According to PBEsol, SrAl₄O₇ (C2/c) (+1% axial strain in the [010] direction) has a min. optical phonon freq. at Γ (imag. as negative) of 96.81 cm-1, a ⟨ε_∞⟩ of 2.841 and a n_∞ (orientational average) of 1.685. Experimentally, unstrained SrAl4O7 (C2/c) has a refractive index of 1.64 (at 589 nm, greatest principal value). According to PBEsol, Nb3CrC4 (Pm-3m) has a density of states within about 0.2 eV of the Fermi energy of 0.363 states/eV per atom, a spin polarisation in the vicinity of the Fermi level of 4.49 % and a maximum spin magnetic moment on a single atom of 1.906 μB. At the PBEsol level, ReGe (P2₁3) (lattice parameters set to ReSi values) shows a density of states within about 0.2 eV of the Fermi energy of 0.644 states/eV per atom. According to PBEsol, BeCdGe₂P₄ (I4̄) (lattice parameters set to BeCdSi₂P₄ values) has a computed E_g of 0.84 eV. At the PET-OMat-S (machine-learned potential) level, Fe3CoNi2 (Pmmm) shows a volume of 11.2 Å³/atom. At the PBEsol level, Ag3PdNi (P2/m) (at 16 GPa) shows a min. optical phonon freq. at Γ (imag. as negative) of 63.77 cm-1. At the MACE-MPA-0 (machine-learned potential) level, Zr₂CSb (P6₃/mmc) shows a Hill-averaged shear modulus G_H of 70.90 GPa, a Young's modulus (Voigt–Reuss–Hill average) of 184.9 GPa, a C11 of 233.3 GPa, a C12 of 105.5 GPa, a C13 of 122.6 GPa and a C33 of 245.9 GPa. At the MS1 level, BeHF (I212121) (-2% biaxial strain in the (100) plane) shows an energy relative to the unstrained structure of 2.649 meV/atom and an average in-plane stress (tensile positive) of -1.416 GPa. At the r²SCAN+rVV10 level, ZrHfGeS₆ (P3m1) (remark: without LO-TO splitting) shows an ω_max(Γ) of 377 cm-1. According to r²SCAN, Cs₂RbBr₃ (P3̄m1) has a volume of 46.4 Å³/atom. According to r²SCAN, MgScSe₂ (R3̄m) has a computed E_g of 0.00 eV. At the r²SCAN level, In₂Ga₂AlP₅ (Imm2) shows a lattice parameter a of 3.978 Å, a cell length b of 19.91 Å, a c-axis lattice parameter of 5.644 Å, a crystallographic density D_x of 4.092 g/cm3, a mean nearest-neighbor separation of 2.401 Å and a P–neighbour distance averaged over the 4 closest atoms of 2.442 Å. According to r²SCAN50, ScGa5N6 (P-4m2) has a computed min. direct gap of 5.969 eV. According to r²SCAN, Mo₃In (P4/mmm) (lattice parameters set to Ta₃In values) has a mean nearest-neighbor separation of 2.757 Å and a mean first-shell distance ⟨R⟩ for the Mo site of 2.934 Å. According to SG4, WMoN (P4/nmm) has a density of states within about 0.2 eV of the Fermi energy of 0.406 states/eV per atom. According to PET-OMat-S (machine-learned potential), RbScGeBr₆ (P312) (remark: without LO-TO splitting) has an ω_max(Γ) of 241 cm-1. At the r²SCAN level, CsLuScF₇ (Amm2) shows a min. optical phonon freq. at Γ (imag. as negative) of 56.42 cm-1, a ⟨ε_∞⟩ of 2.347 and a n_∞ (orientational average) of 1.532. At the r²SCAN level, Mg₂HgZn₂O₅ (R3m) (3 GPa) shows a volume change of -2.263 %. According to LDA, ScZn₂ (P6/mmm) has a density of states within about 0.4 eV of the Fermi energy of 0.698 states/eV per atom. According to r²SCAN+SOC, Ga₄NP₂Sb (P3m1) has a volume of 19.9 Å³/atom. According to r²SCAN+D3(BJ)-ATM, Mo₃S₅Se (P3m1) has a ΔH_f of -1.01 eV/atom. At the r²SCAN level, InAl₂P₂As (Cm) shows a ΔH_f of -0.59 eV/atom. At the r²SCAN level, LaBiO₄ (C2/c) shows a volume of 14.9 Å³/atom. At the PBEsol level, Ag2CO3 (P21/m) (+1.5% shear strain between [001] and [010]) shows a min. optical phonon freq. at Γ (imag. as negative) of 17.07 cm-1. At the optB88-vdW level, Au₂SnSb (R3̄m) (-0.75% isotropic strain within the (112̄0) plane) shows a volume of 24.5 Å³/atom. According to HSE06, Ga₂Ge₂O₇ (Fd3̄m) has a computed E_g of 2.87 eV. At the MS-PBEl level, Nb₃PtN (Pmmm) shows a computed E_g of 0.00 eV. According to PBEsol, Au6InSn (Fm-3m) has a bulk modulus B of 134 GPa. At the PET-OMat-S (machine-learned potential) level, Mo₂Cr₃Fe (R3̄m) shows a min. optical phonon freq. at Γ (imag. as negative) of 133.2 cm-1. At the GLLB-SC level, Sr₂Ge (Fm3̄m) shows an effective mass of electrons of 0.56 m₀. According to r²SCAN+SOC, KNaS (Pnma) has a ΔH_f of -1.04 eV/atom. According to PBEsol, V2RhGa (P4/mmm) has a ΔH_f of -0.35 eV/atom.